Simulation summary

Crystal & Space group & Case & Method & Formation enthalpy [eV] \\
\hline
orthorhombic FrGaP & Immm & neutral v(Fr), 30-atom cell, chemical potentials of the pure elements & PET-MAD-S 1.6 (machine-learned potential) & 1.55 \\